Computed values

We ran BEEF-vdW on Al5Ni2Rh (space group Imm2) and found that its formation energy is -0.52 eV/atom. When Ba3HfZr2As6 (space group C2/m) is calculated with r2SCAN+SOC, the formation energy is -1.32 eV/atom. We ran DFT-PBEsol on CaGaPb (space group P63/mmc) and found that its formation energy is -0.45 eV/atom. We ran WC on Pt6GeSi2 (space group Fmmm) (remark: doubtful: it includes the strain energy of another functional's geometry) and found that its formation energy is -0.62 eV/atom. When CdGeRb4SnZn (space group Cm) is calculated with AM05 (remark: doubtful: it includes the strain energy of another functional's geometry), the formation energy is -0.14 eV/atom. We ran PET-OMAD-S (machine-learned potential) on ordered WGe0.5Si1.5 (space group Cm) and found that its formation energy is -0.33 eV/atom. When SbScTe (space group P4/nmm) is calculated with PET-OMAD-S (machine-learned potential), the formation energy is -0.91 eV/atom. When Ga4PtRu3 (space group R-3m) is calculated with SevenNet-l3i5 (machine-learned potential), the formation energy is -0.39 eV/atom. When HfKO6ScTi (space group F-43m) is calculated with DFT (LDA), the formation energy is -3.12 eV/atom. When Hg4MgSSe4 (space group R3m) is calculated with PET-OMat-S (machine-learned potential), the formation energy is -0.38 eV/atom. We ran hybrid DFT (HSE06) on NbSi2TaY2 (space group P-4m2) and found that its formation energy is -0.72 eV/atom. We ran hybrid DFT (HSE06) on Ga7AlP2Sb6 (space group R3m) (remark: doubtful: it includes the strain energy of another functional's geometry) and found that its formation energy is -0.26 eV/atom. When Se2Te (space group Pa-3) is calculated with PET-OMat-S (machine-learned potential) (remark: doubtful: it includes the strain energy of another functional's geometry), the formation energy is 0.18 eV/atom. When Ba9Ge4O (space group I4/m) is calculated with SevenNet-0 (machine-learned potential), the formation energy is -0.82 eV/atom. We ran DFT (r2SCAN) on AuRuTa4 (space group P4/mmm) and found that its formation energy is -0.09 eV/atom. We ran DFT-PBEsol on Bi2Hf3Sb (space group Cmcm) and found that its formation energy is -0.39 eV/atom. When Hg3Mg2Se7Zn2 (space group R3m) is calculated with SevenNet-0 (machine-learned potential), the formation energy is -0.63 eV/atom. When AsIn3S3 (space group P2_1/m) is calculated with DFT (r2SCAN), the formation energy is -0.53 eV/atom. We ran SevenNet-l3i5 (machine-learned potential) on NiPt3Se4 (space group Fmmm) and found that its formation energy is -0.29 eV/atom. We ran SevenNet-l3i5 (machine-learned potential) on Cu2Se5Sr2Ti (space group C2/m) and found that its formation energy is -1.17 eV/atom. When Au4MnNb5 (space group P4/mmm) is calculated with PET-OMat-S (machine-learned potential), the formation energy is -0.10 eV/atom. We ran DFT (r2SCAN) on Cu2GeSb2SiZr2 (space group P-4m2) and found that its formation energy is -0.45 eV/atom. When GeSe (space group Pmma) is calculated with hybrid DFT (HSE06) (remark: doubtful: it includes the strain energy of another functional's geometry), the formation energy is -0.22 eV/atom. As measured, GeSe (Pnma) has a formation enthalpy of -50.3 kJ/mol (298.15 K, fluorine combustion calorimetry). When Ba2BiNbO6 (space group C2/m) is calculated with OFR2, the formation energy is -2.60 eV/atom. We ran rev-vdW-DF2 on LaFBr2 (space group R3m) and found that its formation energy is -3.00 eV/atom. We ran LAK on FeLa3O6 (space group Cmc2_1) (remark: doubtful: it includes the strain energy of another functional's geometry) and found that its formation energy is -3.39 eV/atom. We ran DFT (r2SCAN) on AsGa2In3Sb4 (space group R3m) and found that its formation energy is -0.25 eV/atom. We ran DFT-PBEsol on Ge2SiTi6 (space group P-62m) and found that its formation energy is -0.72 eV/atom. When HfMoNb (space group P4/nmm) is calculated with MS2 (remark: doubtful: it includes the strain energy of another functional's geometry), the formation energy is -0.05 eV/atom. When LaMg5 (space group F-43m) is calculated with optB86b-vdW (remark: doubtful: it includes the strain energy of another functional's geometry), the formation energy is -0.02 eV/atom. We ran HSE06+D3(BJ) on ZrTiVTe6 (space group Cm) (remark: not the ground state) and found that its formation energy is -0.77 eV/atom. We ran DFT-PBEsol on Cd4S3Te3Zn2 (space group P3m1) and found that its formation energy is -0.50 eV/atom.